Computed values

At the r2SCAN+SOC level, the (110) face of tantalum selenide Ta2Se3 (P2_1/m) (11.9 Å thin film) shows an electron affinity (EA) of 3.45 eV. According to HSE06+D3(BJ), Zr3Hf2Se7Te3 (Cm) has a computed band gap of 0.26 eV. At the PBEsol level, CaBiSbO4 (C2/m) shows a mean atomic volume of 16.5 Å³/atom. At the rSCAN level, SnZnSSe (R3m) (remark: doubtful: it includes the strain energy of another functional's geometry) shows a heat of formation of -0.56 eV atom⁻¹. According to vdW-DF-cx, intermetallic Ni3Cu(110) surface (P4/mmm) (7.0 Å thin film) has a N(E) within ~0.2 eV of EF of 1.632 states/eV per atom, a near-EF spin polarization of -72.42 % and a maximum local spin moment of 0.683 Bohr magnetons. At the PBEsol level, intermetallic Ca4ZnCu5Al2 (Amm2) shows a vL (polycrystal) of 5.053 km/s, a polycrystalline shear wave velocity of 2.871 km/s and a θD from the mean sound velocity of 363.5 K. According to PBEsol, the (001) surface of Co3Pt4Ni2 (C2/m) (15.0 Å film) has a N(E) within ~0.2 eV of EF of 1.278 states/eV per atom, a near-EF spin polarization of -59.62 % and a maximum local spin moment of 2.096 Bohr magnetons. At the r2SCAN level, intermetallic Ag3Al5(010) surface (Cm) (5.8 Å thin film) shows a N(E) within ~0.2 eV of EF of 0.332 states/eV per atom. According to HSE06+D3(BJ), P on the Te site (site 2 of 2) in Pt2SSe2Te (Pm) (site fraction 1/4) has a substitution energy E_sub of 0.30 eV. At the r2SCAN+rVV10 level, Ag6GeSO8 (I41/amd) shows a heat of formation of -0.89 eV atom⁻¹. According to HSE06, Ge on the In site in scandium indium hafnium nitride ScIn2Hf4N7 (C2/m) (site fraction 1/4) has a substitution energy E_sub of 0.59 eV. According to HSE06, Y2AsSb(11-20) surface (P6_3/mmc) (10.4 Å thin film) has an E_vac − EF of 3.96 eV. At the PBEsol level, Cu on the In site in L12 InPt3 (Pm-3m) (site fraction 1/8) shows a N(E) within ~0.4 eV of EF of 0.763 states/eV per atom. According to r2SCAN+SOC, the (110) surface of TiNbVIr (F-43m) (8.7 Å film) has an E_vac − EF of 4.46 eV. According to MACE-MPA-0 (machine-learned potential), YAgTeSe (P2/m) has an excess enthalpy over a mechanical mixture of P-3m1 YAgSe2 and P-3m1 YAgTe2 of 6.503 meV atom⁻¹. At the PBEsol level, the (100) surface of InAlO3 (Pnma) (5.2 Å film) shows a surface energy of 1.38 J/m2. At the PBEsol level, a neutral Si vacancy (next to 4 Ni and 6 Si) in titanium nickel silicide TiNiSi4 (C2/m) (36-atom cell, μi = μi(pure element)) shows a formation enthalpy of 1.21 eV. According to HSE06, TiSi6C7 (Imm2) has a computed largest energy gap near the Fermi level of 2.007 eV and a computed ε(lowest unoccupied) − ε(highest occupied) of 2.007 eV. According to PBEsol, intermetallic ZrW4Mo5 (P4/mmm) has a computed band gap of 0.00 eV. At the PET-OMat-S (machine-learned potential) level, neutral interstitial Te in Pd2Te3Se (P2_1) (24-atom cell, μi = μi(pure element)) (remark: doubtful: it includes the strain energy of another functional's geometry) shows a formation enthalpy of 2.60 eV. According to r2SCAN+SOC, the (100) surface of MnCo (Pmma) (5.8 Å film) (remark: doubtful: it includes the strain energy of another functional's geometry) has a surface energy of 2.24 J/m2. According to r2SCAN, neutral As on the In site (site 1 of 4) in In6NP4As (R3) (calculated in a cell of 24 atoms) has a mean outward displacement of first-shell atoms from the defect site of -0.026 Å and a largest host-atom relaxation distance of 0.033 Å. According to r2SCAN+SOC, intermetallic CaPtGa2(010) surface (Cmcm) (15.1 Å thin film) has a N(E) within ~0.2 eV of EF of 0.509 states/eV per atom. According to r2SCAN+SOC, neutral Pd on the Ir site in intermetallic IrPd3 (I4/mmm) (32-atom supercell, Ir-rich conditions) (remark: doubtful: it includes the strain energy of another functional's geometry) has a formation enthalpy of -0.80 eV. According to PET-OMat-S (machine-learned potential), Sb on the Zn site in cadmium zinc oxide Cd3ZnO4 (Pmn2_1) (site fraction 1/4) has a substitution energy E_sub of 0.96 eV. At the r2SCAN+rVV10 level, a neutral Zn vacancy (site 1 of 2) in SnZnO2 (P-1) (32-atom cell, from the pure elements) shows a formation enthalpy of 2.25 eV. At the MS0 level, a neutral Sr vacancy (13-fold site) in intermetallic Sr6AgIn (C2/m) (32-atom cell, μi = μi(pure element)) (remark: doubtful: it includes the strain energy of another functional's geometry) shows a formation enthalpy of 1.56 eV. At the HSE06 level, Mn on the vanadium site in intermetallic V2W (Fd-3m) (site fraction 1/16) shows a N(E) within ~0.4 eV of EF of 0.486 states/eV per atom. At the HSE12s level, the (010) surface of MnRh6Al5 (Cmmm) (6.3 Å film) (remark: doubtful: it includes the strain energy of another functional's geometry) shows a surface energy of 2.29 J/m2. At the HSE06 level, the barium gold oxide BaAuO2 (C2/m) shows a mean atomic volume of 23.3 Å³/atom. According to PET-OMat-S (machine-learned potential), the barium calcium magnesium nitride Ba2CaMgN8 (C2) (remark: doubtful: the cell and its end members may not have kept one structure) has an excess enthalpy over a mechanical mixture of C2 BaCaN4 and C2 BaMgN4 of 25.35 meV atom⁻¹. According to r2SCAN, intermetallic FePdAl2(110) surface (P4/mmm) (8.3 Å thin film) (remark: doubtful) has an E_vac − EF of 4.89 eV.